DFT results

We ran r2SCAN+rVV10 on Cl2 adsorbed on amorphous SiO2 with 4.1 OH per nm² (coverage 0.69 per nm², intact) (remark: one small patch, and a learned potential made the glass; the surface is metastable, as it has a lower form) and found that its deformation energy of the surface is 0.01 eV, its molecular deformation energy on adsorption is 0.00 eV, its interaction energy of the strained adsorbate and surface in the distortion/interaction analysis is -0.47 eV, its nonlocal vdW term of the adsorption energy is -0.19 eV, its change in zero-point energy upon adsorption is 0.02 eV and its highest harmonic wavenumber of the adsorbate is 525 1/cm.